DFT results

r²SCAN+rVV10 run on Al2PtHo (Cmcm, No. 63), partner: Mg(0001) finished: interfacial adhesion work W_adh with Mg(0001) at the r²SCAN+rVV10 level = 2.00 J/m2
r²SCAN+rVV10 run on Ti4Be2O (Fd-3m), partner: Mg(0001) finished: interfacial adhesion work W_adh with Mg(0001) at the r²SCAN+rVV10 level = 2.54 J/m2
r²SCAN+rVV10 run on Al3PtNd2 (R-3m, No. 166), partner: Mg(0001) finished: interfacial adhesion work W_adh with Mg(0001) at the r²SCAN+rVV10 level = 2.22 J/m2, wetting ratio with the magnesium (0001) surface calculated using r2SCAN with the rVV10 van der Waals correction = 1.57
r²SCAN+rVV10 run on PtMgHo (P-62m, No. 189), partner: Mg(0001) finished: interfacial adhesion work W_adh with Mg(0001) at the r²SCAN+rVV10 level = 1.81 J/m2, wetting ratio with the magnesium (0001) surface calculated using r2SCAN with the rVV10 van der Waals correction = 1.28
r²SCAN+rVV10 run on Zr2Mg2N (P-3m1, No. 164) finished: interfacial adhesion work W_adh with Mg(0001) at the r²SCAN+rVV10 level = 1.66 J/m2
r²SCAN+rVV10 run on Ta6CN2 (P312, No. 149), partner: Mg(0001) finished: interfacial adhesion work W_adh with Mg(0001) at the r²SCAN+rVV10 level = 3.38 J/m2
r²SCAN+rVV10 run on Ni2YSi2 (I4/mmm, No. 139), partner: Mg(0001) finished: interfacial adhesion work W_adh with Mg(0001) at the r²SCAN+rVV10 level = 2.14 J/m2